First-principles data

the reaction TiCp(NH)Cl3* → TiCpCl3* + NH* on N/Ti-terminated TiN(100) was studied in harmonic transition-state theory on rev-vdW-DF2 (remark: this method missed its lab check on barriers), where its base-10 logarithm of the forward reaction rate constant in s⁻¹ at 200 °C equals -10.1, its base-10 logarithm of the forward reaction rate constant in s⁻¹ at 300 °C equals -5.8, its base-10 logarithm of the forward reaction rate constant in s⁻¹ at 400 °C equals -2.8 and its log10 of the backward rate constant in site⁻¹ s⁻¹ at 300 °C and unit coverages equals 7.1.
Within B3LYP-D4/C-PCM, the third transition state in the aqueous oxidation of the Ge-Si bond of Ge(SiH3)3-SiH3 (a cluster model of SiGe) by HO2⁻ (3 further explicit waters, etchant at 1 mol/L, multistep oxidation; at this point: Ge-O forms and O-O breaks) is found to have a Ge–Si_LG distance (LG: leaving group) of 5.138 Å, a magnitude of the imaginary frequency ν‡ of 387 cm-1, a forming Ge–O bond distance of 2.817 Å and an attack angle relative to the bond to the leaving group of 17 °.
the process that consumes Rh(CH2CHCH2)3(g) and 9 NH3(g) and evolves 9 HCN(g) and 33/2 H2(g) per atom of solid rhodium deposited was studied in optB88-vdW//rev-vdW-DF2 (remark: this method missed its lab check, putting depositions too far uphill), where its ZPE-uncorrected reaction energy (electronic energies only) equals 17.51 eV, its thermodynamic driving force as ΔG of reaction at 200 °C, each gas at 1 bar equals 4.06 eV, its thermodynamic driving force as ΔG of reaction at 300 °C, each gas at 1 bar equals 2.02 eV and its thermodynamic driving force as ΔG of reaction at 400 °C, each gas at 1 bar equals -0.05 eV.
Within r2SCAN with HSE06 band edges, Ti on Cd's site in zinc-blende CdS [F-43m] (with the pure elements as reservoirs) (remark: not checked against measurements) is found to have a ΔHf (EF = E_VBM + Eg/2) of -1.56 eV and an equilibrium charge state for a mid-gap Fermi level of 2 e.
O-vacancy defect near the interface of an amorphous HfO2 film on amorphous InGaZnO4 (6.3 Å into the amorphous InGaZnO4 from interface 1, total charge +1, reaction: H in the O vacancy → the vacancy + H on a nearby anion) was studied in HISS (remark: one path at one site in one model; not checked against measurements), where its forward activation energy equals 1.55 eV, its reverse reaction barrier equals 2.24 eV and its reaction energy (negative = exothermic) equals -0.69 eV.
polar orthorhombic (Pca21) Hf0.5Zr0.5O2 with Si on 6.25% of the cation sites and uncompensated vacancies on 3.12% of the O sites (stress-free, one quasi-random Hf15Zr15Si2O62 cell) was studied in LDA (remark: not checked against measurements; the polar phase is strongly distorted), where its cell parameter a equals 5.192 Å, its unit-cell parameter b equals 4.991 Å and its unit-cell dimension along the c axis equals 4.993 Å.
the gas-phase ion-pair formation e⁻ + SiCpF2 → SiCpF⁺ + F⁻ + e⁻ was studied in ωB97M-V//ωB97X-D3(BJ) (remark: not checked against measurements), where its thermodynamic threshold (T = 0 K) equals 9.10 eV.
Within PBEsol, diffusion of the F(O)-Va(O) complex in monoclinic Ga2O3 (path: the lowest for long-range travel along one line, charge +1) (remark: not checked against measurements) is found to have an E_mig of 2.78 eV.
Within r2SCAN+rVV10, a top La atom (originally bonded to 9 F) carrying 3 acac (the surface has 3 F fewer) on LaF3(0001) (1.33 nm² cell) (remark: a state may be metastable) is found to have a q_Bader(La) of 2.40 e, a total ligand charge by Bader partitioning of -2.22 e, a Δz(La), outward positive of 0.18 Å, a shortest surface bond of the La atom of 2.44 Å and a number of surface atoms still bonded to the La atom of 7.
Within r2SCAN+rVV10 with HSE06 band edges, the point defect Fe(Mo) in molybdenite (MoS2) [P63/mmc] (remark: a charge may not be stable; a further charge may be stable; this method missed its lab check) is found to have a lowest charge state that is stable of -2 e.
Within r2SCAN with half a core hole, an O atom (neighbours Ga at 1.83 Å (which has 4 O), Zn at 1.91 Å (4 O), Zn at 1.94 Å (4 O), Zn at 2.50 Å (5 O)) in amorphous 1:1:2 indium-gallium-zinc oxide (defect-free quenched model 1 in its rearranged, lower-energy state, convolved with a 1 eV broadening function, energy axis calibrated on the observed ZnO peak) (remark: not checked against measurements; a learned potential made the glass) is found to have a maximum cross-section σ_max of the 1st of 3 O K-edge absorption peaks of 1.27 Mb, an O K-edge XAS intensity at the top of peak 2 of 3 (as a cross section) of 0.47 Mb and a photoabsorption cross-section σ at the 3rd of 3 O K-edge peaks of 0.44 Mb.
Within RPBE//r2SCAN+rVV10, the etch step (*N)2(*NH)GaCl → the surface without it + GaCl(g) (GaCl leaving; once the site has reacted with 1 HCl) on bare GaN(10-10) slab (in-plane cell area of 0.99 nm²) (remark: not checked against measurements; a higher saddle may lie on the way; a spin crossing wasn't calculated; it's only for a move to another site; the saddle covers only part of the step; the saddle may be that of another motion) is found to have an activation energy of 2.91 eV, a ΔE‡_rev (adsorbed products → TS) of 0.19 eV and an overall barrier height (greatest energy of any state above any preceding one, desorption steps included) of 4.91 eV.
interstitial B at the coincidence interface of C54 TiSi2(001) with Ta-terminated WC-type TaN(0001) (one solute atom per 1.38 nm², matched at 7:19 surface cells, rotated by 4.2°, TaN strained by -1.2% and -1.8%, with a the shortest axis and c the longest) was studied in PBEsol (remark: not checked against measurements; an idealized interface, with no sites tried inside the TaN), where its segregation energy of the most favorable segregation site, with respect to an interstitial site in bulk TiSi2 (negative for binding) equals -1.03 eV.
Within ωB97M-V//r2SCAN+rVV10, the reaction C3H9OSi* + H2 → C3H10OSi + H* at a full inhibitor layer of hexamethyldisilazane (bound by SiMe3(NHSiMe3) + H* → SiC3H9* + SiC3H11N; 2.7 per nm²) on amorphous Al2O3 with 7.2 OH/nm² (supercell area of 1.11 nm²) (remark: r2SCAN+rVV10 missed its lab check on layers' densities and losses; one patch of a glass that a learned potential made; the slab has a lower form) is found to have an activation barrier from the adsorbed state of 1.74 eV, a transition-state energy referenced to the reactants at infinite separation of 1.67 eV, a reaction energy to the adsorbed products, relative to the separated reactants of 0.91 eV, a reaction energy to the fully separated products, referenced to the separated reactants of 2.29 eV and a byproduct desorption energy, E_des of 1.38 eV.
a free pair of neutral gallium and arsenic atoms (state: lowest found, energy reference: free atoms) was studied in scalar-relativistic r2SCAN (remark: not checked against measurements), where its interaction energy at a separation of 0.6 Å equals 899.2 eV, its interaction energy at a separation of 0.7 Å equals 528.2 eV, its interaction energy at a separation of 0.8 Å equals 297.7 eV, its interaction energy at a separation of 0.9 Å equals 171.5 eV, its interaction energy at a separation of 1 Å equals 102.6 eV and its interaction energy at a separation of 1.1 Å equals 63.25 eV.
The reaction AlMe2(OiPr) → AlMe(OiPr)* + Me* (AlMe2(OiPr) = isopropoxodimethylaluminium) at a full inhibitor layer of butanethiol (bound by BuSH → C4H9S* + ½ H2; 5.7 per nm²) on bare ruthenium(0001) (10 Pa gas pressure, 1.57 nm² cell) was studied in transition-state theory on rev-vdW-DF2//r2SCAN+rVV10 (remark: not checked against measurements; an unconfirmed saddle; the inhibitors move aside, over an unknown barrier; with estimated vibrations), where its log10 of the first-order rate constant for reaction of the adsorbed species, in s⁻¹, at 250 °C equals -13.2.
Within rev-vdW-DF2, CHNH2* → NH2* + CH* on Si-terminated IrSi(011) (b < a < c) (remark: not checked against measurements) is found to have a ΔE_rxn (species adsorbed separately) of 0.06 eV.
Within PBEsol ΔSCF on r2SCAN geometries, an O atom (bonded to 2 Hf at 2.14 to 2.29 Å and 3 Ti at 2.17 to 2.47 Å; 1.5 Å outside the electrode's outer plane that the polarization points towards) in a stack of TiN(111)/Hf0.5Zr0.5O2 (orthorhombic)/TiN(111) + 5.6 O/nm² (remark: atoms' shifts narrowly missed their lab check; one small model of the interface; the oxide has a head-to-head domain wall; the shift's zero is unsure by a few tenths of an eV) is found to have an O 1s core-level shift (CLS) from the BE averaged over sites in orthorhombic Hf0.5Zr0.5O2 between 3 and 5.5 Å from the metal of -0.02 eV, an initial-state part of the O 1s shift (relative to the mean line 3 to 5.5 Å from the metal in the orthorhombic Hf0.5Zr0.5O2) of 0.49 eV and a final-state (screening) part of the O 1s shift (relative to the mean line 3 to 5.5 Å from the metal in the orthorhombic Hf0.5Zr0.5O2) of -0.51 eV.
N in place of one Si atom in the top plane of the Si-terminated PtSi(011) surface (axes b < a < c, N relaxes off the site) was studied in RPBE on rescaled rev-vdW-DF2 geometries (remark: the same calculation in rev-vdW-DF2 missed its lab check on pure metals), where its substitutional incorporation energy (N source: gaseous NH3 minus 3/2 H2, Si sink: crystalline Si) equals 2.97 eV.
Within r2SCAN+rVV10, the reaction Ge2H6(g) → Ge2H5* + H* (dissociative adsorption) at two neighbouring rebonded atoms at a step's foot (bare Si and bare Si) on H-covered Si(001)-(2×1) with rebonded SB step edges, apart from the reacting sites (surface supercell of 4.73 nm²) is found to have a zero-point energy correction to the adsorption energy before reaction of -0.01 eV and a change in zero-point energy from the separated reactants to the product of 0.04 eV.
Within r2SCAN, an O atom (neighbours Ga at 1.85 Å (which has 4 O), Ga at 1.94 Å (4 O), Ga at 1.98 Å (4 O); 2.43 Å from the defect) at an O vacancy (charge +2; the missing O was bonded to 2 In and 1 Ga; nearest metals Ga at 2.0 Å, Ga at 2.4 Å, In at 2.4 Å, In at 3.0 Å and Ga at 3.0 Å) in amorphous 1:3:2 indium-gallium-zinc oxide (remark: such values missed their lab check; a learned potential made the glass; includes a lasting rearrangement of the glass) is found to have a ¹⁷O quadrupolar coupling constant C_Q of 5.01 MHz and an EFG tensor asymmetry of 0.15.
A Ga atom (bonded to 4 O at 1.83 to 1.88 Å) in amorphous InGaZnO4 (cooled at 270 K/ps) (defect-free, quenched sample 3) was studied in HSE06 on r2SCAN geometries (remark: such values missed their lab check; a learned potential made the glass), where its quadrupole interaction constant C_Q of the ⁷¹Ga nucleus equals 14.6 MHz.
Within ωB97M-V//ωB97X-D3(BJ), the gas-phase dissociation Ti(OMe)4⁺ → Ti(OMe)3 + OCH3⁺ (rearranged) (remark: not checked against measurements) is found to have an E_diss at 0 K of 2.13 eV.
the Cu vacancy on Al-terminated D513 Cu2Al3(0001) (surface atoms displaced to the lowest-energy structure found in the as-cut cell) was studied in RPBE (remark: not checked against measurements; its lowest form is Al vacancy plus Al on Cu's site; this form of the face wouldn't be stable in equilibrium), where its E_f^eff at 300 °C (relative to stoichiometric bulk) equals 0.54 eV.
the gas-phase protolysis Ti(N(CH3)2)4 + NH3 → Ti(N(CH3)2)3(NH2) + HN(CH3)2 was studied in ωB97M-V//ωB97X-D3(BJ), where its Eckart κ(T) for the highest transition state at T = 100 °C equals 3.1, its Eckart κ(T) for the highest transition state at T = 200 °C equals 2, its Eckart κ(T) for the highest transition state at T = 300 °C equals 1.6 and its Eckart κ(T) for the highest transition state at T = 400 °C equals 1.4.
Within HSE06 (partly with r2SCAN force constants) + T-matrix and Boltzmann transport, the point defect Mn(Al) in AlN (charge state -1, 5 unpaired electrons, free-carrier scattering neglected, directionally averaged) (remark: the same calculation in r2SCAN missed its lab check on dopants that give free carriers; the defect's scattering is probably a little low; leaves out scattering by the defect's spin or reorientation) is found to have a κph (T = 300 K, n_def = 1 × 10¹⁷ cm⁻³) of 339 W/mK, a phonon heat conductivity for 1 × 10¹⁸ defects per cubic centimetre at 300 K of 333 W/mK, a κph (T = 300 K, n_def = 1 × 10¹⁹ cm⁻³) of 288 W/mK, a κ_latt(300 K) at a defect concentration of 1×10²⁰ cm⁻³ of 171 W/mK and a lattice thermal conductivity (LTC) with 1 × 10^21 defects/cm^3 at T = 300 K of 67.2 W/mK.
Within ωB97X-D3(BJ), the gas-phase ligand exchange SiH3N(CH3)2 + SiH3N(CH3)2 → SiH2(N(CH3)2)2 + SiH4 is found to have an entropy change of the reaction at 298 K and 1 bar of -36.1 J/(mol K) and a ZPE contribution to the enthalpy of reaction of -2.1 kJ mol⁻¹.
Within ωB97X-D3(BJ), gaseous Si(NH2)3⁻ (singlet, anion of: triamidosilicon) is found to have a vibrational zero-point energy of 2.105 eV.
an atomic iodine overlayer on the Si/Ti-terminated (131) surface of C54-phase TiSi2 (a < b < c setting) (A = 1.11 nm²) was studied in harmonic free energies on rev-vdW-DF2 (remark: not checked against measurements; rough, and ignores reactions), where its equilibrium adlayer density at 200 °C in 10 Pa I2 equals 5.4 per nm², its equilibrium adlayer density at 300 °C in 10 Pa I2 equals 5.4 per nm² and its equilibrium adlayer density at 400 °C in 10 Pa I2 equals 5.4 per nm².
Within ωB97M-V/C-PCM//B3LYP-D4, the aqueous cleavage of the Si-Si bond of SiH(GeH3)2-SiH3 (a cluster model of SiGe) by F⁻ (3 further explicit waters, etchant at 1 mol/L, associative path) (remark: this method missed its lab check; the vibrations don't confirm a saddle) is found to have a free energy of the Si–F bond-forming transition state TS1 relative to the isolated reactants at 25 °C of 48.0 kJ mol⁻¹.
Within HSE06, C on O's site in HfO2 [Pca21] (on the 4a site with 4 Hf + 3 O neighbours at a mean 2.33 Å) (remark: the host's gap may be too narrow) is found to have a trap level Et − Ev (4+/3+) of 2.90 eV, a trap depth Ec − Et (4+/3+) of 3.17 eV, a trap level Et − Ev (−/2−) of 3.09 eV and a trap depth Ec − Et (−/2−) of 2.98 eV.
Within r2SCAN + spin-orbit coupling + Boltzmann transport with a constant mean free path, CsC8 [P6/mmm] (r²SCAN geometry) (remark: not checked against measurements) is found to have an orbital MR (B ⊥ I, Bλ = 100 T nm, three-axis average) of 0.65 %, an orbital MR (B ⊥ I, Bλ = 1000 T nm, three-axis average) of 28 %, a longitudinal orbital magnetoresistance Δρ/ρ at Bℓ = 100 T nm, averaged over three axes of 0.50 % and a longitudinal orbital magnetoresistance Δρ/ρ at Bℓ = 1000 T nm, averaged over three axes of 14 %.